Simulation summary

formula, space group, system, method, remark, result
"3-atom Mo cluster on TiN(111), with a full layer of O in the places of the next N, and H on one O in three", -, lowest flat-lying form, r²SCAN+rVV10, an idealized termination; the flat form isn't level, shortest Mo-Mo distance within the cluster 2.18 Å; shortest distance to a surface O atom 2.06 Å; net Bader charge on the cluster 0.85 e; net Hirshfeld spin moment on the cluster 0.9 μB; adhesion energy against the free cluster frozen in this shape (positive if bound) 3.39 eV
"Si(100)-(2×1), with one F on each dimer atom", -, "etch step (*Ge)(*Si)SiF2 + F2(g) → (*Ge)SiF3 + *SiF (F2 breaking the Si-Si back bond; once the site has reacted with 1 F2; Ge in place of one of the site's Si neighbours), 1.18 nm² cell", r²SCAN+rVV10, -, length of the new Si-F bond in the product (shorter of two) 1.59 Å; length of the new Si-F bond in the product (longer of two) 1.65 Å
"slab model of the tetragonal HfO2 (101) surface (P42/nmc, free-standing, 5 cation layers)", -, "indexed on a 3.6 × 3.6 × 5.2 Å cell, with 1 HF taken up on each face per 45 Å² cell", r²SCAN+rVV10, not checked against measurements, mean bond length of OH bound to 2 cations (at the surface) 2.22 Å; mean Bader charge of OH bound to 2 cations (at the surface) -0.69 e
amorphous indium gallium zinc oxide with an atomic ratio of In:Ga:Zn = 3:1:1, -, "O atom (bonded to 2 In, 1 Ga and 1 Zn; 3.06 Å from the defect) at an O vacancy (charge +2; the missing O was bonded to 1 In and 2 Ga; nearest metals Ga at 2.0 Å, In at 2.1 Å, Ga at 2.3 Å, Zn at 2.7 Å and In at 3.4 Å)", r2SCAN, "not checked against measurements; a learned potential made the glass; without the cell's charged background, about 0.2 eV higher per unit of positive charge; with the core hole its sign may differ", initial-state O 1s binding-energy shift (relative to its element's mean in the defect-free film) 0.24 eV; initial-state O 1s binding-energy shift (relative to the same atom without the defect) -0.14 eV
gaseous InMe(OH)2, -, name: dihydroxo(methyl)indium, ωB97M-V without VV10//ωB97X-D3(BJ), -, dipole moment 0.66 D
acetic acid adsorbed on clean Ir(111), -, "coverage 0.98 per nm², intact", r²SCAN+rVV10, -, deformation energy of the surface 0.07 eV; deformation energy of the adsorbate 0.15 eV; interaction energy of the deformed adsorbate and surface -1.22 eV; nonlocal dispersion term of the adsorption energy -0.32 eV
fourth transition state in the aqueous cleavage of the Si-N bond of Si(NHSiH3)2(OH)-NHSiH3 (a cluster model of silicon nitride) by water (helped by ethylenediamine), -, "3 further explicit waters, etchant at 1 mol/L, associative path; at this point: Si-N breaks", B3LYP-D4/C-PCM, -, Si-N distance (bond to the leaving group) 2.431 Å; magnitude of the imaginary frequency 102 cm-1
amorphous InGaZnO4, -, "O atom (bonded to 1 Ga and 2 Zn at 1.87 to 2.05 Å), defect-free, quenched sample 4", r²SCAN with semicore states, such values missed their lab check; a learned potential made the glass, quadrupole coupling C_Q of ¹⁷O 3.30 MHz
orthorhombic RhLaGe2, Cmcm, "r2SCAN structure, axes c < a < b", LAK + Boltzmann transport with a constant mean free path, the same calculation in r2SCAN missed its lab check; so anisotropic that a polycrystal's value can lie far from the mean, apparent carrier density from the size of the mean Hall coefficient at 295 K 3.22 ×10²² cm⁻³; Hall mobility at 295 K per nm of mean free path 1.30 cm²/(V s)
gaseous SiFBr2I, -, name: dibromofluoroiodosilane, binary-encounter-Bethe (BEB) theory on Hartree-Fock orbitals with an ωB97M-V threshold, not checked against measurements, peak total electron-impact ionization cross section 15.3 Å²; electron energy at the peak of the ionization cross section 66 eV
NH3 adlayer on the Mo(321) surface, -, 1.11 nm² cell, RPBE//rev-vdW-DF2, "a forced packing, past saturation", mean adsorption energy per adsorbate (negative if bound) (10.8 per nm²) 0.14 eV
hexagonal silicon carbide, P63mc, "4H polytype, in compression along [0001], other stresses relaxed", r2SCAN, past the first instability in r2SCAN, "transverse strain (perpendicular to the load and to [2-1-10], at 24% compressive strain) 6.1 %; transverse strain (perpendicular to the load and to [2-1-10], at 26% compressive strain) 7.3 %; transverse strain (perpendicular to the load and to [2-1-10], at 28% compressive strain) 8.8 %; transverse strain (perpendicular to the load and to [2-1-10], at 30% compressive strain) 10.6 %"